First-principles data

* HfSiO4 in I41/amd, Al on Si's site, charge -1, D2d symmetry: HSE06 at r2SCAN's lattice ⟨d(Al–O)⟩ over 4 O neighbors of the defect Al 1.727 Å
* α-quartz silica in P3₂21, (Al_Si–Liᵢ) defect complex, C2 geometry, q = 0: PBEsol at r2SCAN's lattice ⟨d(Al–O)⟩ over 4 O neighbors of the defect Al 1.744 Å